[r²SCAN] BaPtSi (P2_13): spin polarisation of the current, negative for the minority spin = 0.0 %, lowest plasma frequency of any direction = 2.48 eV, highest plasma frequency of any direction = 2.48 eV, resistivity times mean free path = 42.7 10⁻¹⁶ Ω m², resistivity times mean free path, along the best axis = 42.7 10⁻¹⁶ Ω m², resistivity times mean free path, along the worst axis = 42.7 10⁻¹⁶ Ω m²
[r²SCAN+rVV10] AuBi2La (P4/nmm): spin polarisation of the current, negative for the minority spin = 0.0 %, root-mean-square Fermi velocity = 7.46 10⁵ m/s, lowest plasma frequency of any direction = 2.69 eV, resistivity times mean free path = 22.7 10⁻¹⁶ Ω m², resistivity times mean free path, along the best axis = 18.9 10⁻¹⁶ Ω m², resistivity times mean free path, along the worst axis = 38.2 10⁻¹⁶ Ω m²
[r²SCAN] lead molybdenum sulfide Chevrel phase: spin polarisation of the current, negative for the minority spin = -20 %, lowest plasma frequency of any direction = 1.11 eV, highest plasma frequency of any direction = 1.39 eV, resistivity times mean free path = 53.3 10⁻¹⁶ Ω m², resistivity times mean free path, along the best axis = 43.8 10⁻¹⁶ Ω m², resistivity times mean free path, along the worst axis = 59.7 10⁻¹⁶ Ω m²
[GGA-PBEsol] SbZr3 (I-4): spin polarisation of the current, negative for the minority spin = 0.0 %